With r²SCAN+U shifted to the HSE06 gap, we obtain for BiZnCrO5 (P2_1/c, #14) a refractive index in the long-wavelength limit of 2.29, an ion-clamped dielectric constant of 5.26, a real part of the complex refractive index at 589 nm of 2.93, a static electronic birefringence of 0.297, a birefringence at 589 nm of 0.980 and an energy at which direct absorption first reaches 1 per micrometre of 2.13 eV. Calculations on Cs3NaMo2S8 (P-3m1) with r²SCAN + SOC yield a spin-splitting energy ΔE (VB) of 0.00 meV, a valence-band spin-splitting constant of 0.00 eV Å, a conduction-band spin splitting of 0.00 meV and a SOC-induced spin-splitting parameter α (conduction band) of 0.00 eV Å. Calculations on La4AsN2Te2 (C2/m, #12) with r²SCAN+rVV10 yield a hole effective mass at 5° from the normal to the ab plane of 2.4 m_0, a hole effective mass along the b axis of 6.5 m_0 and a hole effective mass at 5 degrees from the crystallographic a direction of 6.9 m_0. Calculations on PbHoInBr6 (P-31c, #163) with r²SCAN+rVV10 yield a nearest-neighbour Ho–Br distance of 2.78 Å, a nearest-neighbour Pb–Br distance of 3.02 Å and a nearest-neighbour In–Br distance of 3.24 Å.